compound & case & method & remark & Rice-Wang change in work of separation per solute atom, solute left in its as-cleaved position (negative if embrittling) [eV] \\
\hline
S at the Σ3 (112)[1-10] symmetric tilt grain boundary in bcc Mo & one solute atom per 0.73 nm² & PBEsol & only its sign in r2SCAN was checked against measurements & -2.87 \\